short-circuited metal-insulator-metal stack (metal: Pt(111), insulator: wurtzite Al0.67Sc0.33N(0001)), 16 cation planes thick, ordered alloy with zigzag chains of the rarer cation, fcc Pt strained to fit the film, abrupt single-domain model by LDA on r²SCAN+rVV10 geometries (remark: the same calculation in r2SCAN+rVV10 missed its lab check; includes any change in the interface's bonding) -> change in electron Schottky barrier height on polarization reversal (P away from minus toward the electrode) -0.29 eV
H2S adsorbed on bare monoclinic ZrO2(-111), coverage 0.75 per nm², intact by rev-vdW-DF2//r²SCAN+rVV10 (remark: not checked against measurements; at best metastable, as a reacted form is lower in r2SCAN+rVV10) -> adsorption energy (negative if bound) -0.75 eV
wurtzite AlN with Mg on 25% of the cation sites and Mo on 8.33% of the cation sites, stress-free, one quasi-random Al32Mg12Mo4N48 cell, single domain by HSE06 hybrid DFT (remark: the same calculation in r2SCAN+rVV10 missed its lab check) -> d33 10.0 pm/V, d31 -3.7 pm/V, d15 -2.7 pm/V, effective d33,f of a film clamped by its substrate, along c 7.02 pm/V
TiO2:B,F (rutile, 1 B_Ti + 1 F_O in 8 f.u.), lowest arrangement found, stress-free, space group P1, the ideal rutile cell's axes a ≤ b, single domain at 0 K and fixed strain by DFT-LDA (remark: the same calculation in r2SCAN+rVV10 missed its lab check; the cell is polar, so this may be a frozen ferroelectric's response; undoped rutile TiO2 comes out much too soft) -> smallest principal value of the zero-frequency dielectric tensor 55.9, intermediate principal static relative permittivity 65.0, maximum principal static relative permittivity 89.9
interstitial H in amorphous In-Ga-Zn oxide (In:Ga:Zn = 1:2:1), charge +1, as a hydroxyl whose O is bonded to Ga at 1.88 Å, In at 2.11 Å, with the next O 1.61 Å from H by r2SCAN meta-GGA (remark: a learned potential made the glass; this method's wavenumbers just missed their lab check) -> calculated harmonic O-H stretch frequency 2904 cm⁻¹, O–H distance 1.005 angstrom, net atomic charge of H from Bader analysis 0.63 e
gas-phase reaction WF4 + NH3 → WF3(NH2) + HF by transition-state theory on r²SCAN-D4//PBE0-D3(BJ) (remark: not checked against measurements; the saddle lies below the separated products; the program warned about an electronic state; the barrier from the reactants' complex may be much higher) -> common logarithm of the pseudo-unimolecular rate constant in s⁻¹ at 200 °C with the co-reactant at 100 Pa -2.3, common logarithm of the pseudo-unimolecular rate constant in s⁻¹ at 300 °C with the co-reactant at 100 Pa -1.4, common logarithm of the pseudo-unimolecular rate constant in s⁻¹ at 400 °C with the co-reactant at 100 Pa -0.7
one Li adatom on a free-standing one-layer h-BN sheet with a single B vacancy whose 3 rim atoms are O in place of the host atoms, where it lands, in a periodic sheet of 71 atoms by r²SCAN+rVV10 -> E_HOMO − E_vac (atom side) -2.34 eV, bottom empty electronic level, measured from the vacuum level on the side where the atom sits -1.71 eV
4H-SiC [P63mc], Al on Si's site next to a vacancy of C, 4H polytype, charge 0, spin 1/2, on the hexagonal site of C and the quasi-cubic site of Si, about Cs symmetry, nucleus: Al with 3 C at 1.96 to 1.97 Å, part of the defect, 3.11 Å from the atom with the most spin by DD-PBE0 on HSE06 geometries -> quadrupole coupling constant CQ(²⁷Al) 21.7 MHz, ∫(ρ↑ − ρ↓) dV over the atom's Voronoi cell 0.025 electrons
Mo(110) (clean surface), reaction MoCl5 → MoCl4* + Cl* at a full inhibitor layer of C6H6 (bound by C6H6 → C6H5* + ½ H2; 2.6 per nm²), less one molecule per cell,, 1.54 nm² cell, gas at 10 Pa by transition-state theory on r²SCAN+rVV10 (remark: not checked against measurements; no saddle was found; the product can fall back, so it assumes a further step that takes 1 s; the products lie above the transition state; with estimated vibrations) -> log10(net TOF / s⁻¹) at 250 °C, without competing reactions -2.4, log10(net TOF / s⁻¹) at 400 °C, without competing reactions -1.9, log10(net TOF / s⁻¹) at 550 °C, without competing reactions -1.6
gas-phase reaction SiF4 → SiF3 + F by ωB97M-V//PBE0-D3(BJ) -> enthalpy of reaction at 298 K 681.2 kJ/mol
SiO2(101) surface (α-cristobalite) bearing 4.9 OH/nm² as single silanols, reaction Hf-O-H* + AlMe3 → Hf-O-AlMe2* + CH4 (next cycle's ligand exchange; following O-H* + HfCl4 → O-HfCl3* + HCl and then O-HfCl3* + H2O → O-HfCl2(OH)* + HCl and then O-HfCl2(OH)* + H2O → O-HfCl(OH)2* + HCl and then O-HfCl(OH)2* + H2O → O-Hf(OH)3* + HCl; the grafted Hf is bonded to one O and one OH of the surface), 1.63 nm² cell by r²SCAN+rVV10 -> Al-O bond length of the newly formed bond in the product 1.76 angstrom
AlH2(N(CH3)2) adsorbed on Al-terminated θ-CuAl2(001) by detailed balance with unit sticking on rev-vdW-DF2 (remark: this method missed its lab check on binding energies; some starts fell apart, so it may be short-lived) -> log10(k_des/s⁻¹) at 200 °C -5.3, log10(k_des/s⁻¹) at 300 °C -1.2, log10(k_des/s⁻¹) at 400 °C 1.6
single gas-phase pair of neutral Pd and La atoms, lowest electronic state found, relative to the separate atoms by scalar-relativistic r²SCAN (remark: not checked against measurements) -> interaction potential at an internuclear distance of 0.8 Å 686.3 eV, interaction potential at an internuclear distance of 0.9 Å 426.0 eV, interaction potential at an internuclear distance of 1 Å 260.7 eV
Cl on an Al site at the Σ9 (221)[1-10] symmetric tilt grain boundary of CsCl-structured NiAl, one solute atom per 0.74 nm² by RPBE (remark: not checked against measurements) -> segregation energy at the most stable site, relative to a substitutional site in bulk NiAl (negative = favorable segregation) -1.50 eV
Rh thermal ALD on Rh(111) with an (EtCp)Rh(cod)–(CH3)3CNH2 pulse sequence, doses: 10 Pa for 2 s then 100 Pa for 10 s, with 5 s purges, cod: 1,5-cyclooctadiene by a mean-field microkinetic model on optB88-vdW//rev-vdW-DF2 (worse than guessing on published processes) (remark: this model missed its lab check; the model has no sink for the precursor's carbon, so any that stays limits growth; no growth of Rh, with solid C favoured; that may be false, as this functional puts deposition too far uphill) -> net Rh GPC at 100 °C 0.00 atoms/nm², net Rh GPC at 200 °C 0.00 atoms/nm², net Rh GPC at 300 °C 0.00 atoms/nm², net Rh GPC at 400 °C 0.00 atoms/nm²
the gas-phase reaction MoOF4 + Si(OH)(NH2)3 → MoO(OSi(NH2)3)F3 + HF, second reactant: a molecular model of a silanol on nitride; surface modeled: silicon nitride by PBE0-D3(BJ)//ωB97X-D3(BJ) (remark: not checked against measurements) -> ΔH‡(298 K) relative to separated reactants on the singlet surface -7.4 kJ/mol
AlN [P63mc], Se on N's site at the I2 stacking fault on (0001), charge +1 by PBEsol on r²SCAN geometries (remark: not checked against measurements) -> dopant segregation energy at the site closest to the fault plane, taken from the side of the polar fault with the lower dopant energy, negative values meaning segregation is favored -0.033 eV
amorphous In-Zn oxide (In:Zn = 2:1), O atom (bonded to 2 In and 2 Zn; 3.54 Å from the defect) at interstitial H (charge +1; as a hydroxyl; nearest metals In at 2.6 Å, In at 2.6 Å, Zn at 2.7 Å, Zn at 2.8 Å and Zn at 3.0 Å) by HSE06 on r²SCAN geometries (remark: such values missed their lab check; a learned potential made the glass; includes a lasting rearrangement of the glass) -> ¹⁷O quadrupole coupling C_Q (eQV_zz/h) -1.11 MHz
the gas-phase dissociative electron attachment e⁻ + MoOF2 → MoOF⁻ + F by PBE0-D3(BJ)//ωB97X-D3(BJ) (remark: not checked against measurements) -> minimum energy thermochemically required for the reaction at 0 K 4.31 eV
exchange reaction WOCl4(g) + Si2H6(g) → WH(O)Cl3(g) + SiH3SiH2Cl(g) by PW6B95-D3(BJ)//ωB97X-D3(BJ) (remark: not checked against measurements) -> ΔH_rxn at 298 K -5.1 kJ/mol
dissociative electron attachment to gas-phase SeO2F yielding F⁻ and SeO2 by ωB97M-V//ωB97X-D3(BJ) (remark: not checked against measurements) -> minimum energy thermochemically required for the reaction at 0 K -1.53 eV
Ni2Si [Pnma], Ni vacancy, site of multiplicity 4 and symmetry .m., lowest such form found by RPBE + dilute-defect thermodynamics (remark: the same calculation in r2SCAN missed its lab check on diffusion in compounds) -> Arrhenius formation energy at 300 °C at exact stoichiometry 0.80 eV, effective defect formation energy E_f,eff from the local Arrhenius slope of concentration at 300 °C, off-stoichiometric with 0.2 at.% excess Ni 1.07 eV, effective defect formation energy E_f,eff from the local Arrhenius slope of concentration at 300 °C, off-stoichiometric with 0.2 at.% excess Si 0.01 eV
an O vacancy with added H near the interface of amorphous HfO2 on amorphous InGaZn4O7, 0.9 Å into the amorphous InGaZn4O7 from interface 2 by HSE06 hybrid DFT (remark: one site in one model; the passivant doesn't stay bonded at the defect) -> total spin magnetic moment (q = +2) 1 μ_B, nearest-neighbor distance of the H atom, to O, charge state +2 0.985 angstrom, IAO-based partial atomic charge on H at total charge +2 0.37 e, maximum on-site spin moment from Hirshfeld partitioning, on In, charge state +2 0.36 μ_B
ionization equilibrium [NbF5(OH)]⁻ ⇌ H⁺ + [NbOF5]²⁻ in water by ωB97M-V/SMD//B3LYP-D4 with 12 explicit outer waters (remark: this method missed its lab check; the method's mean absolute error on like measurements is 1.6 log units) -> acid dissociation exponent at 25 °C 0.3, ΔG°_rxn(25 °C) 1.5 kJ/mol